According to DFT-HSE06, BaRuO4 (I4_1/a) has a calculated minimum direct energy gap of 2.36 eV.
According to vdW-DF3-opt2, Ge2Te3 (P-31m) has a mean atomic volume of 29 A^3/atom.
At the DFT-r2SCAN level, Nb9Co4Ge (I4/mcm) (remark: the magnetic order is undecided) shows a magnetization M of 0.0 Bohr magnetons per atom.
At the r²SCAN+rVV10 level, Li2Ga2GeS6 (Fdd2) shows a mean atomic volume of 21 A^3/atom.